First-principles data

Formula; System; Theory; Remark; Result
clean (111) facet of Cu; "reaction MoO2Cl2 → MoO2Cl* + Cl* at a full inhibitor layer of 3-hexyne (bound by hexyne → C6H9* + ½ H2; 2.7 per nm²), slab cell with a surface area of 1.48 nm²"; r2SCAN+rVV10; -; "QTAIM charge of the reacting Mo atom at the transition state 2.03 e; QTAIM charge of the reacting Cl atom at the transition state -0.61 e"
bare Mo(110); "reaction Hf(NMe2)4 → C8H23HfN4* + H* (by C-H scission; Hf(NMe2)4 = tetrakis(dimethylamido)hafnium), 1.12 nm² cell"; r2SCAN+rVV10; -; "QTAIM charge of the reacting Mo atom at the transition state 0.18 e; QTAIM charge of the reacting C atom at the transition state 0.17 e; QTAIM charge of the reacting H atom at the transition state -0.18 e"
clean (111) facet of Pt; "reaction MoO2Cl2 → MoO2Cl* + Cl* at a full inhibitor layer of (dimethylamino)trimethylsilane (bound by SiMe3(NMe2) → SiC5H14N* + ½ H2; 1.8 per nm²), slab cell with a surface area of 1.67 nm²"; r2SCAN+rVV10; -; "QTAIM charge of the reacting Mo atom at the transition state 2.25 e; QTAIM charge of the reacting Cl atom at the transition state -0.44 e"
clean (110) facet of W; "reaction MoCl5 → MoCl4* + Cl* at a full inhibitor layer of pentanenitrile (bound by BuCN → C5H8N* + ½ H2; 2.7 per nm²), slab cell with a surface area of 1.48 nm²"; r2SCAN+rVV10; "an unconfirmed saddle; the inhibitors move aside, over an unknown barrier"; "QTAIM charge of the reacting Mo atom at the transition state 1.48 e; QTAIM charge of the reacting Cl atom at the transition state -0.63 e"
silanol-terminated SiO2(101) in the α-cristobalite structure, αOH = 4.9 OH/nm² (single silanols only); "reaction O-MoOCl3* + H2O → O-MoOCl2(OH)* + HCl (co-reactant's ligand exchange; following O-H* + MoOCl4 → O-MoOCl3* + HCl; the grafted Mo is bonded to one O of the surface), lateral cell area of 1.63 nm²"; r2SCAN+rVV10; -; "qB(reacting Mo, TS) 2.65 e; qB(reacting Cl, TS) -0.58 e"
amorphous Si3N4 with 4.3 NH2 and 4.3 NH per 100 Å² of surface; reaction N-H* + MoOF4 → N-MoF4(OH)*, slab cell with a surface area of 1.16 nm²; r2SCAN+rVV10; "one patch of a glass that a learned potential made; the saddle may be that of another motion; the slab has a lower form"; "QTAIM charge of the reacting Mo atom at the transition state 3.02 e; QTAIM charge of the reacting O atom at the transition state -1.08 e"
bare Si-Co-Si-terminated CoSi2(111) surface; reaction MoO2Cl2 → MoOCl2* + O*, slab cell with a surface area of 1.10 nm²; r2SCAN+rVV10; other bonds change too; "QTAIM charge of the reacting Mo atom at the transition state 1.20 e; QTAIM charge of the reacting O atom at the transition state -1.41 e"
bare TiN(100); "reaction MoO2Cl2 → MoO2Cl* + Cl* at a full inhibitor layer of thiophene (bound by thiophene → C4H3S* + ½ H2; 3.9 per nm²), 1.78 nm² cell"; r2SCAN+rVV10; "an unconfirmed saddle; other bonds change too"; "QTAIM charge of the reacting Mo atom at the transition state 2.19 e; QTAIM charge of the reacting Cl atom at the transition state -0.62 e"